Simulation summary

[ωB97X-D3(BJ)] prereaction complex for the ligand exchange HfH2I2(g) + BH3(g) → HfH3I(g) + BH2I(g), calculated as a singlet: MBO(H–B) for the additional bond between reactants 1 and 2 = 0.64, sum of Hirshfeld charges on the atoms of the first reactant = 0.13 e
[r2SCAN+rVV10] clean Ru(0001), band of the antisymmetric N-C stretch of CH3 bonded to N (mixed with the rock of CH3 bonded to N; one mode per cell) at the reacting site before the step SiMe3* → SiMe2* + Me* (earlier: SiMe3(NMe2) dissociates at its bond to NMe2), A_cell = 1.0 nm² (remark: not checked against measurements): infrared intensity per cell for polarization perpendicular to the surface = 0.0 km/mol
[HSE06 on r2SCAN geometries] amorphous In-Ga-Zn oxide (In:Ga:Zn = 3:1:1), O atom (bonded to 3 In; to 4 In without the defect; 3.64 Å from the defect) at an O vacancy holding two H (charge 0; as two H on metals; the missing O was bonded to 2 In and 1 Ga; nearest metals In at 1.8 Å, Ga at 2.0 Å, In at 2.9 Å, Zn at 3.1 Å and In at 3.3 Å) (remark: such values missed their lab check; a learned potential made the glass; includes a lasting rearrangement of the glass): NQCC C_Q for ¹⁷O = 3.54 MHz
[r2SCAN] amorphous In-Ga oxide (In:Ga = 2:1), O atom (bonded to 1 In and 2 Ga; 2.79 Å from the defect) at interstitial H (charge -1; as H on metal; nearest metals In at 1.8 Å, In at 2.0 Å, Ga at 2.4 Å, Ga at 3.3 Å and Ga at 3.6 Å) (remark: not checked against measurements; a learned potential made the glass; usually not the lowest form at this charge; without the cell's charged background, about 0.2 eV higher per unit of positive charge; with the core hole its sign may differ): initial-state O 1s core-level binding energy shift relative to the O average in the defect-free film = 0.12 eV, ΔE_B(O 1s, initial state) with respect to the same site in the defect-free cell = 0.04 eV
[r2SCAN] monoclinic HfO2 (P21/c), Ba on Hf's site next to C on O's site, charge +2, on the O site with 3 Hf at 2.04 to 2.14 Å, atom: Ba with 8 O at 2.36 to 3.18 Å, part of the defect: ground-state Bader charge of Ba = 1.57 e
[HSE06] anatase titanium(IV) oxide (No. 141), substitutional N on the O site, M_tot = 2 μ_B at q = +3, M_tot = 1 μ_B at q = +2, metastable state at q = +3 (remark: one charge is never the lowest (negative U); such values missed their lab check): relaxation energy in charge state +3, from the equilibrium geometry of charge state +2 = 1.53 eV, relaxation energy in charge state +2, from the equilibrium geometry of charge state +3 = 1.65 eV
[RPBE] Hf monomer on Rh(111) (remark: the same calculation in r2SCAN+rVV10 missed its lab check on barriers): ΔE_hop, easy direction = 0.296 eV
[rev-vdW-DF2] In in place of one Ni atom 1.4 Å below the Al-terminated NiAl(100) surface, In relaxes off the site (remark: this method missed its lab check on pure metals; metastable, as the impurity lies over 1 eV lower away from the site): segregation energy relative to the equivalent site 4.3 Å below the surface (negative if this site is favored) = -0.80 eV
[HSEsol] wurtzite zinc monoxide, complex formed by substitutional N on the O site and substitutional Al on the Zn site, lowest-energy structure taken separately for each charge (remark: the pair may not be bound; not checked against measurements): lowest eigenvalue of the elastic dipole tensor in charge state +1, with the Fermi level at the VBM (positive for lattice expansion) = -3.6 eV, intermediate principal value of the elastic dipole tensor (positive = expansive) for charge state +1, Fermi level at the VBM = 0.9 eV, elastic dipole tensor, max. principal value (q = +1, E_F at VBM, > 0 for expansion) = 1.1 eV
[LAK on r2SCAN geometries] amorphous Ga-Zn oxide (Ga:Zn = 2:1), O atom (neighbours Ga at 1.90 Å (which has 3 O), Zn at 1.99 Å (4 O), Ga at 2.14 Å (5 O), Zn at 2.15 Å (4 O); 5.56 Å from the defect) at an O vacancy holding one H (charge 0; as H on metal; the missing O was bonded to 2 Ga and 1 Zn; nearest metals Ga at 1.8 Å, Ga at 1.8 Å, Zn at 2.2 Å, Ga at 3.0 Å and Zn at 3.1 Å) (remark: a learned potential made the glass; this form is never the stable one in HSE06): s-orbital spin population in the atom's PAW sphere = 0.005 electrons, n_p↑ − n_p↓ within the atomic PAW sphere = 0.053 electrons
[r2SCAN+rVV10] SiO2/Si0.5Ge0.5(001) interface with the Si0.5Ge0.5 strained to Si, Si dangling bond (backed by two Si and one Ge, a model of the Pb1 centre) near the interface, 1.0 Å into the Si0.5Ge0.5 from interface 1, total charge 0, reaction: Si• + HCl → Si-Cl + H (remark: one path at one site in one model; a route with other bond changes is lower; not checked against measurements): E_TS − E_IS = 1.59 eV, barrier height for the reverse reaction = 0.28 eV
[r2SCAN ΔSCF on r2SCAN+rVV10 geometries] pristine β-Ga2O3(010), Cl atom (bonded to 2 Ga of the surface) of reacted SiH2Cl2 (split into SiH2 (on O) and 2 × Cl (on Ga)), θ = 0.73 nm⁻² (remark: not checked against measurements; the surface is metastable, as it has a lower form; other products may be lower): Cl 2p3/2 binding energy shift relative to Cl bonded to Si in gas-phase SiH2Cl2 = -0.92 eV, Cl 2p3/2 BE shift, initial-state part (reference: Cl bonded to Si in gas-phase SiH2Cl2) = 0.92 eV, Cl 2p3/2 core-level shift minus its initial-state part, relative to Cl bonded to Si in gas-phase SiH2Cl2 = -1.84 eV
[LDA + Kubo-Greenwood on PBEsol geometries] Ru2Al3 (I4/mmm), randomly placed Ru atoms on Al sites, 3.0 per 100 lattice sites, or 5% of the Al sites, begun with parallel moments, atoms at rest, averaged over directions (remark: over 15% unsure, as the sampled cells differ; relaxed without spin): ρ_0↑ (↑ = spin parallel to the starting moments) = 230 uOhm cm, residual resistivity ρ_↓ of the spin channel antiparallel to the initial magnetic moments = 230 uOhm cm
[PBEsol ΔSCF on r2SCAN+rVV10 geometries] bare GaN(10-10), surface Ga atom (bonded to 3 N, and to F of the adsorbate; 0.1 Å above the adsorbate-free surface's top heavy atom; one of 2 alike) beside reacted SF6 (split into F3S (on N), F (on N) and 2 × F (on Ga)), coverage 1.01 per nm² (remark: its lab check passed, but had no case like this; other products may be lower): Ga 2p3/2 CLS relative to the substrate component = 0.39 eV
[PBEsol] cubic Sc2O3 (Ia-3), interstitial Ca, in the lowest form on its migration path (remark: not checked against measurements): lowest eigenvalue of the elastic dipole tensor in charge state +2, with the Fermi level at the VBM (positive for lattice expansion) = 15.2 eV, intermediate principal value of the elastic dipole tensor (positive = expansive) for charge state +2, Fermi level at the VBM = 15.8 eV, elastic dipole tensor, max. principal value (q = +2, E_F at VBM, > 0 for expansion) = 15.8 eV
[RPBE] GaAs (F-43m), ordered alloy with Si on 1 of 8 As sites, neutral Ga8As7Si cell of symmetry F-43m, in shear on (111) along [11-2], other stresses relaxed: shear stress (true) at 1.4% applied shear strain = 0.35 GPa, shear stress (true) at 3.5% applied shear strain = 0.86 GPa, shear stress (true) at 7% applied shear strain = 1.68 GPa, shear stress (true) at 10.5% applied shear strain = 2.47 GPa, shear stress (true) at 14% applied shear strain = 3.18 GPa, shear stress (true) at 17.5% applied shear strain = 3.78 GPa
[LDA] wurtzite AlN with Sr on 8.33% of the cation sites and Hf on 8.33% of the cation sites, stress-free, one quasi-random Al40Sr4Hf4N48 cell, lowest unconstrained path found for polarization reversal in 48 formula units (remark: not checked against measurements): energy barrier to polarisation reversal, ΔE_b = 78.4 meV per formula unit
[PBEsol on r2SCAN geometries] Ta5N6 (No. 193), Ag_i migration (remark: not checked against measurements; a lower path may be missing; may be a little too low, as the path may rely on the cell's periodic images): migration barrier within the (001) plane = 3.99 eV, upper bound on the 3D migration barrier = 6.74 eV, solution energy at the highest saddle point, relative to bulk Ag = 8.50 eV
[PBEsol] single Pb adatom on 1L-WSe2 (remark: the same calculation in r2SCAN+rVV10 missed its lab check on barriers): ΔE_hop, easy direction = 0.192 eV
[r2SCAN] rhombohedral yttrium oxide fluoride (No. 166), substitutional C on the Y site: Bader charge of the C atom in charge state -4 = -0.51 e, Bader charge of the C atom in charge state -5 = -1.15 e
[RPBE//rev-vdW-DF2] CHCHC adsorbed on Ir(211) precovered with 5.5 O per nm², 1.09 nm² cell (remark: the same calculation in rev-vdW-DF2 missed its lab check on clean surfaces): formation energy referenced to gas-phase CH4 and H2 = 3.87 eV, change in adsorption energy relative to the clean surface (positive = weaker binding) = 0.66 eV
[RPBE//rev-vdW-DF2] SiH2I2 adsorbed on Si-terminated PtSi(011) (b < a < c) precovered with 15.8 Si nm⁻², lateral cell area: 1.58 nm² (remark: the same calculation in rev-vdW-DF2 missed its lab check on clean surfaces; the search may have missed a lower arrangement of the layer): adsorption energy E_ads (negative = bound) = 0.28 eV
[rev-vdW-DF2//r2SCAN+rVV10] SnF4 surface with (001) orientation, reaction Sn* + NMe3(g) → Sn(NMe3)* at a top Sn atom (originally bonded to 6 F), A = 1.65 nm² per surface cell (remark: not checked against measurements): ΔE_uptake of the ligand = -1.95 eV
[rev-vdW-DF2 + harmonic transition-state theory] inward transport of Cl at the Si-terminated hexagonal MoSi2(10-11) surface, starting at the energetically preferred surface site and ending at the preferred site in the first 2.15 Å below the surface, 1.4 Cl atoms/nm² (remark: not checked against measurements; a lower route may have been missed; the saddle leads to a state with a displaced host atom): log10 k (k in s⁻¹) at 200 °C = -68.9, log10 k (k in s⁻¹) at 300 °C = -54.8, log10 k (k in s⁻¹) at 400 °C = -44.9
[harmonic transition-state theory on r2SCAN+rVV10//rev-vdW-DF2] F transfer to the surface (NbF5* → NbF4* + F*) on the Si-terminated NbSi2(10-12) slab with a preadsorbed I layer of 5.2 atoms nm⁻², lateral cell area: 1.53 nm² (remark: the same calculation in rev-vdW-DF2 missed its lab check on clean surfaces' barriers; the saddle is mainly another motion than the bond's breaking; may be too fast, as any rise to the separated fragments isn't counted): log₁₀ of the forward rate constant k_f (s⁻¹) at 200 °C = 7.7, log₁₀ of the forward rate constant k_f (s⁻¹) at 300 °C = 8.5, log₁₀ of the forward rate constant k_f (s⁻¹) at 400 °C = 9.0
[r2SCAN+rVV10] solid ZrO2 (P21/c), etch reaction ZrO2(s) + 4 Htfac(g) → Zr(tfac)4(g) + 2 H2O(g) (tfac = trifluoroacetylacetonate): overall reaction energy, normalised to the number of atoms removed = -0.42 eV
[HSE06 on r2SCAN geometries] amorphous oxide with a metal composition of In:Ga:Zn = 5:1:6, In atom (bonded to 6 O; 2.82 Å from the defect) at interstitial H (charge +1; as a hydroxyl; nearest metals Zn at 2.2 Å, In at 2.5 Å, Zn at 2.5 Å, In at 2.5 Å and In at 2.6 Å) (remark: such values missed their lab check, which had only other elements; a learned potential made the glass): C_Q (e²qQ/h) of ¹¹⁵In = -128 MHz
[r2SCAN] Al8SbAs7 (No. 216), interstitial N atom, chemically ordered alloy (remark: the spin is unsure; a lower state may be missing): unpaired electron number in the q = +1 state = 0.0, unpaired electron number in the q = 0 state = 1, unpaired electron number in the q = -3 state = 0.0, local magnetic moment on the N atom in charge state 0, within its PAW sphere = 0.04 Bohr magnetons
[r2SCAN on HSE06 geometries] α-Al2O3 (R-3c), Cl on O's site next to Ge on Al's site, charge -1, spin 1/2, about C1 symmetry: spin population summed over all Al atoms = 0.09 electrons, spin population summed over all Cl atoms = 0.06 electrons, spin population summed over all Ge atoms = 0.54 electrons, spin population summed over all O atoms = 0.31 electrons
[r2SCAN] O_i near the a-HfO2/a-In3GaZn2O8 interface, 4.3 Å into the amorphous In3GaZn2O8 from interface 2, bonded to 2 In + 2 Zn at charge +2, bonded to 3 In + 1 Zn at charge -2, Fermi level at the VBM of amorphous In3GaZn2O8, against O2 molecules (remark: one site in one model; includes a wider rearrangement of the stack; not converged with the cell's size; not checked against measurements): formation energy (q = -1) = 1.58 eV, formation energy (q = -2) = 1.83 eV
[TASK on r2SCAN geometries] InAlP2 (P-4m2) with a substitutional Ge concentration of 3.4×10²⁰/cm³ (3.12% of In lattice sites), periodically doped ordered alloy, neutral impurities, r2SCAN cell parameters from before doping, excluding SOC (remark: not checked against measurements): computed mean position of the majority-spin Ge s level in the band gap with respect to the valence band top = 1.88 eV, computed bottom of the majority-spin germanium s level in the gap above the valence band edge = 1.64 eV, computed top of the majority-spin Ge s level in the gap above the valence band edge = 1.98 eV, filling of the majority-spin Ge s level in the gap = 97 %, percentage of the majority-spin Ge s in-gap level residing on the Ge atom = 29 %
[HSE06] interstitial Cl in amorphous In-Zn oxide (In:Zn = 2:1), Fermi level at the conduction band minimum, against ½Cl2 (remark: a learned potential made the glass; not checked against measurements): standard deviation of the defect formation energy across sites (q = -1) = 0.26 eV